Computed values

antiperovskite La3InO [Pm-3m]; MACE-MPA-0 (machine-learned potential); energy of formation -1.5 eV/atom
Y2Pt4CdGa [P-3m1]; PET-OMat-S (machine-learned potential); energy of formation -0.9 eV/atom
Ir2Ni [P-3m1]; RPA@PBEsol (remark: doubtful: it includes the strain energy of another functional's geometry); energy of formation 0.0 eV/atom
AgNi7 [R-3m]; SevenNet-l3i5 (machine-learned potential); energy of formation 0.1 eV/atom
TiNi2Al5 [Cm]; r²SCAN+rVV10; energy of formation -0.4 eV/atom
InAl5P3Sb3 [P3m1]; DFT (r2SCAN); energy of formation -0.4 eV/atom
IrRhGe4 [P4/mmm]; PET-OMat-S (machine-learned potential); energy of formation -0.3 eV/atom
TiTaRu3Al3 [Pmm2]; DFT (r2SCAN); energy of formation -0.5 eV/atom
SrTaB4 [P6/mmm]; RPA@r²SCAN; energy of formation -0.4 eV/atom
TiNi3Au2 [Cmmm]; DFT (LDA) (remark: doubtful: it includes the strain energy of another functional's geometry); energy of formation -0.3 eV/atom
HfPdAgAl [P-42m]; optB86b-vdW (remark: doubtful: it includes the strain energy of another functional's geometry); energy of formation -0.5 eV/atom
ReSnS2Se2 [P-3m1]; rVV10; energy of formation -0.2 eV/atom
LuIn4 [P21/m]; hybrid DFT (HSE06) (remark: doubtful: it includes the strain energy of another functional's geometry); energy of formation -0.3 eV/atom
FeB-type HfSi [Pnma]; DFT (r2SCAN); energy of formation -0.9 eV/atom; vs experimental value: formation enthalpy -142 kJ/mol (298 K)
W2TaS4Te2 [P3m1]; rev-vdW-DF2; energy of formation -0.6 eV/atom
Ti5Ta [Amm2]; DFT (r2SCAN); energy of formation 0.1 eV/atom
PdNi6Au2In3 [P3m1]; DFT-PBEsol; energy of formation 0.0 eV/atom
ordered Zn0.4Cd0.6S0.2Se0.8 [Imm2]; PET-MAD-S 1.6+D3(BJ) (machine-learned potential); energy of formation -0.8 eV/atom
ordered In0.75Ga0.25Te0.75Se0.25 [Cm]; DFT (r2SCAN); energy of formation -0.4 eV/atom
LaCdGa2Al4 [P4/mmm]; DFT-PBEsol; energy of formation -0.2 eV/atom
Y2ScIrIn3Sn2 [Amm2]; DFT (r2SCAN); energy of formation -0.7 eV/atom
Pb3CdS4 [P4/mmm]; PET-MAD-S 1.6 (machine-learned potential); energy of formation -0.7 eV/atom
Sb4Te3 [R-3m]; MACE-MPA-0 (machine-learned potential) (remark: doubtful: it includes the strain energy of another functional's geometry); energy of formation -0.1 eV/atom
VIr2Co [Pmmn]; PET-OMat-S (machine-learned potential); energy of formation -0.4 eV/atom